Computed values

Formula; Symmetry; Theory; Capacity for Li of the first step of oxidation [mAh/g]; Capacity for Li of the first step of reduction [mAh/g]
As1 Li2 O6 V1; Pna2₁; r²SCAN+U; 114; 57